Compound, System, Theory, Remark, Desorption energy of the gaseous product [eV]
(0001) surface of β-Si3N4 terminated by NH2 (6.0 nm⁻²) and NH (6.0 nm⁻²), "etch step (*N)2(*NH)Si(OH) + H2O(g) + H2O(g) → (*N)(*NH)Si(OH)2 + *NH + H2O(g) (H2O breaking the Si-N back bond (to *N), with a second H2O as the proton's relay), 1.50 nm² slab model", rev-vdW-DF2//r2SCAN+rVV10, not checked against measurements; a better way to the gas may need less, 0.31
"α-quartz SiO2 (0001), 9.7 F/nm²", "etch step (*O)SiF3 + Cl(g) → *O• + SiClF3(g) (Cl• breaking the last Si-O back bond, from the Si side; once the site has reacted with 1 HF), A = 1.44 nm² per surface cell", HSE06-D3(BJ)//r2SCAN+rVV10, not checked against measurements, 0.41